Compound  Symmetry  Case  Method  Result  measured
Fe<sub>2</sub>NaOF<sub>5</sub>  Imm2, No. 44  transition: Néel  r²SCAN+U fit to orders  Weiss temperature θ from a fit to spin-configuration energies -976 K; magnon bandwidth W from a fit to the energies of magnetic configurations 89 meV; spin-wave velocity (total-energy mapping) 29.5 km/s  -
CrPdKF<sub>6</sub>  F-43m, No. 216  transition: Curie  r²SCAN+U fit to orders  Weiss temperature θ from a fit to spin-configuration energies 215 K; magnon bandwidth W from a fit to the energies of magnetic configurations 117 meV; spin-wave stiffness D from energy mapping 91 meV Å²  -
TiCl<sub>2</sub>F  Immm, No. 71  transition: Néel  r²SCAN+U fit to orders  Weiss temperature θ from a fit to spin-configuration energies -51 K; magnon bandwidth W from a fit to the energies of magnetic configurations 22 meV; spin-wave velocity (total-energy mapping) 11.3 km/s  -
Ni<sub>2</sub>La<sub>2</sub>Sr<sub>2</sub>O<sub>7</sub>  C2/m, No. 12  transition: Néel  r²SCAN+U fit to orders  Weiss temperature θ from a fit to spin-configuration energies -392 K; magnon bandwidth W from a fit to the energies of magnetic configurations 106 meV; spin-wave velocity (total-energy mapping) 52.2 km/s  -
ordered Cs<sub>0.5</sub>Li<sub>0.5</sub>MnAs  P4mm, No. 99  transition: Néel  r²SCAN+rVV10 fit to orders  Weiss temperature θ from a fit to spin-configuration energies -2058 K  -
V2SiO4  Fd-3m  transition: Néel  r²SCAN+U fit to orders  Weiss temperature θ from a fit to spin-configuration energies -2054 K  -
V<sub>3</sub>Cr<sub>2</sub>I<sub>12</sub>  C2/m, No. 12  transition: Curie  r²SCAN+rVV10 fit to orders  Weiss temperature θ from a fit to spin-configuration energies 125 K; magnon bandwidth W from a fit to the energies of magnetic configurations 48 meV; spin-wave stiffness D from energy mapping 22 meV Å²  -
NiCsCl<sub>3</sub>  P6<sub>3</sub>/mmc, No. 194  transition: Néel  r²SCAN+U fit to orders  Weiss temperature θ from a fit to spin-configuration energies -11 K  Curie-Weiss temperature -69 K (magnetic susceptibility)